DFT results

Crystal & Case & Theory & Remark & Result \\
\hline
uncovered (0001) face of ruthenium & surface Ru atom (bonded to H and 9 Ru, and to C of the adsorbate; level with the adsorbate-free surface's top heavy atom; one of 2 alike) beside the adsorbed product of the step Et* → CH2=CH2* + H* (earlier: Et is adsorbed alone), adsorbed at a surface density of 0.99 × 10¹⁴ per cm² & r²SCAN+rVV10 & the product may have lower forms & bonded Ru–H distance 1.95 Å; shortest Ru-Ru bond distance 2.58 Å; maximum Ru–Ru bond length 2.77 Å; distance from surface Ru to the bonded C atom of the adsorbate 2.33 Å \\
bare RuAl(110) & surface Ru atom (bonded to H, 6 Al and 4 Ru, and to Si of the adsorbate; 0.1 Å above the adsorbate-free surface's top heavy atom) beside reacted SiH2I2 (split into SiH (on Ru), H (on Ru), I (on Ru) and I (on Al and Ru)), coverage 1.00 per nm² & r²SCAN+rVV10 & other products may be lower & bonded Ru–H distance 1.75 Å; minimum bond distance r_min(Ru–Al) 2.57 Å; length of the longest ruthenium–aluminum bond 2.64 Å; shortest Ru-Ru bond distance 2.96 Å; maximum Ru–Ru bond length 3.05 Å; distance from surface Ru to the bonded Si atom of the adsorbate 2.23 Å \\